A Zr atom (in C6H18N3Zr; bonded to 3 N, and to F of the surface) of reacted Zr(NMe2)4 (split into C6H18FN3Zr (with F from the slab, with no bond to the surface) and C2H6N (on Si)) on β-Si3N4 (0001) surface holding 6.0 F atoms and 6.0 NH species per nm² (θ = 0.67 nm⁻²) was studied in PBEsol ΔSCF on r2SCAN+rVV10 geometries (remark: not checked against measurements; other products may be lower; less sure for a transition metal in a compound), where its Zr 3d5/2 core-level shift vs. Zr bonded to 4 N in gas-phase Zr(NMe2)4 equals 0.78 eV.
Within r2SCAN ΔSCF on r2SCAN+rVV10 geometries, a surface Zr atom (bonded to 4 O, and to 2 O of the adsorbate; 0.8 Å below the adsorbate-free surface's top heavy atom) beside reacted acetylacetone (enol) (split into C5H7O2 (on Zr) and H (on O)) on bare monoclinic-phase ZrO2 (001) substrate (θ = 0.93 nm⁻²) (remark: its lab check passed, but had no case like this; the surface is metastable, as it has a lower form; other products may be lower; less sure for a transition metal in a compound) is found to have a Zr 3d5/2 CLS relative to the substrate component of -0.03 eV, an initial-state contribution to the Zr 3d5/2 core-level shift relative to the substrate peak of -0.22 eV and a final-state (screening) contribution to the Zr 3d5/2 binding energy shift from the substrate line of 0.19 eV.
A Zr atom (in C4H13N2OZr; bonded to 2 N and O, and to 3 O of the surface) of the adsorbed product of the step O-Zr(NMe2)3* + H2O → O-Zr(NMe2)2(OH)* + HNMe2 (earlier: Zr(NMe2)4 binds at O-H and loses NMe2 as HNMe2) on hydroxyl-terminated hexagonal La2O3(0001) with a surface OH density of 10.0 nm⁻² (θ = 0.83 nm⁻²) was studied in HSE06 ΔSCF on r2SCAN+rVV10 geometries (remark: not checked against measurements; one of several forms of this termination; the surface is metastable, as it has a lower form; the product may have lower forms; a little less sure, as it converged slowly; less sure for a transition metal in a compound), where its Zr 3d5/2 core-level shift vs. Zr bonded to 4 N in gas-phase Zr(NMe2)4 equals -1.06 eV.
Within HSE06 ΔSCF on r2SCAN+rVV10 geometries, a Zr atom (in Cl3Zr; bonded to 3 Cl, and to 2 O of the surface) of the adsorbed product of the step O-H* + ZrCl4 → O-ZrCl3* + HCl on hydroxylated (001) face of anatase-phase TiO2 bearing 4.7 terminal OH groups per square nanometer (θ = 0.78 nm⁻²) (remark: not checked against measurements; the real surface's full reconstruction is left out; the product may have lower forms; less sure for a transition metal in a compound) is found to have a XPS chemical shift of Zr 3d5/2 vs. Zr bonded to 4 Cl in ZrCl4(g) of -1.64 eV.
Within HSE06 ΔSCF on r2SCAN+rVV10 geometries, a Zr atom (in C11H24N3Zr; bonded to 3 N and 2 C, and to 2 O of the surface) of reacted ZrCp(NMe2)3 (turned into C11H24N3Zr (with H from the slab, on Hf and O)) on hydroxylated (001) surface of monoclinic HfO2 with 7.6 bridging OH groups per nm² (θ = 0.95 nm⁻²) (remark: not checked against measurements; other products may be lower; less sure for a transition metal in a compound) is found to have a ΔBE Zr 3d5/2 vs. isolated ZrCp(NMe2)3 molecule (Zr bonded to 3 N and 5 C) of 0.64 eV.
Within r2SCAN ΔSCF on r2SCAN+rVV10 geometries, a Zr atom (bonded to 4 Cl, and to 2 As and Ga of the surface) of intact adsorbed ZrCl4 on GaAs(110) (clean surface) (θ = 0.74 nm⁻²) (remark: not checked against measurements; less sure, as electrons probably drifted into a level that the hole pulls down; less sure for a transition metal in a compound) is found to have a XPS chemical shift of Zr 3d5/2 vs. Zr bonded to 4 Cl in ZrCl4(g) of -2.28 eV and a core-hole screening part of the Zr 3d5/2 CLS relative to Zr coordinated to 4 Cl in an isolated ZrCl4 molecule of -2.26 eV.
A Zr atom (in C9H17N2Zr; bonded to 2 N and 5 C, and to 2 O of the surface) of the adsorbed product of the step O-H* + ZrCp(NMe2)3 → O-Zr(C5H5)(NMe2)2* + HNMe2 on hydroxylated wurtzite ZnO(0001), with 5.6 bridging OH per nm² (coverage 0.92 per nm²) was studied in PBEsol ΔSCF on r2SCAN+rVV10 geometries (remark: not checked against measurements; the slab has an unscreened polarization field; the product may have lower forms; less sure for a transition metal in a compound), where its ΔBE Zr 3d5/2 vs. isolated ZrCp(NMe2)3 molecule (Zr bonded to 3 N and 5 C) equals -1.57 eV.